Computed values

Compound & Symmetry & System & Theory & Result \\
\hline
zuktamrurite (FeP$_2$) & - & (110)-oriented surface, P termination above P and 2 Fe & r2SCAN & outer atoms move out from slab middle (P) -0.50 Å \\
Co$_2$Fe$_2$Ge(0001) slab & #166 & half a plane of Ge termination above Co & r2SCAN & outer atoms move out from slab middle (Ge) -0.12 Å \\
Cr$_2$FeS$_4$(40$\bar{1}$) slab & #12 & half a plane of Fe termination above S & r2SCAN & outer atoms move out from slab middle (Fe) -0.44 Å \\
Fe2MoAl & Fm-3m & (111) surface, ending in half a plane of Al over Fe & r2SCAN & outer atoms move out from slab middle (Al) -0.15 Å \\